SnGe$_{2}$STe$_{2}$ in P3m1, neutral tin monovacancy, 24-atom cell, from the pure elements
functional: MS0
remark: doubtful: it includes the strain energy of another functional's geometry
defect formation energy: 0.73 eV

SnGe$_{2}$Si$_{4}$ in Imm2, neutral tin monovacancy (next to 4 Si), 28-atom cell, from the pure elements
functional: LDA
remark: doubtful: a label or description may not fit the structure that was computed
defect formation energy: 1.99 eV

GaAl$_{6}$N$_{3}$P$_{4}$ in R3m, neutral nitrogen monovacancy (next to 3 Al and 1 Ga), 42-atom cell, from the pure elements
functional: MACE-MPA-0 (machine-learned potential)
defect formation energy: 2.59 eV

HfZrMoIr in F-43m, neutral hafnium-on-iridium antisite defect, 32-atom cell, from the pure elements
functional: MACE-MPA-0 (machine-learned potential)
defect formation energy: 3.33 eV

MgZn$_{5}$SSe$_{5}$ in Pm, neutral zinc monovacancy (site 1 of 5), 24-atom cell, from the pure elements
functional: PBEsol
defect formation energy: 3.33 eV

Zn$_{3}$Ga$_{2}$Ge$_{3}$N$_{8}$ in P-4, neutral gallium monovacancy (site 2 of 2), 32-atom cell, from the pure elements
functional: r2SCAN
defect formation energy: 6.79 eV

SrAu3Ge in C2/m, neutral Au-on-Ge antisite, 30-atom cell, from the pure elements
functional: PET-OMAD-S (machine-learned potential)
defect formation energy: 0.83 eV

Ga$_{4}$Al$_{2}$PAs$_{5}$ in P1, neutral aluminum monovacancy (site 1 of 2), 24-atom cell, from the pure elements
functional: LDA
remark: doubtful: it includes the strain energy of another functional's geometry
defect formation energy: 3.91 eV